Calculated properties

We ran HSEsol on HfMn2Zn3 (space group P4/mmm, tetragonal) (remark: not the ground state; without LO-TO splitting) and found that its highest phonon wavenumber at q = 0 (without LO–TO splitting) is 207 cm⁻¹.
We ran revTPSS on Ti3Pt2NiSi3 (space group Cc, monoclinic) (remark: doubtful: it includes the strain energy of another functional's geometry) and found that its enthalpy of formation is -0.84 eV/atom.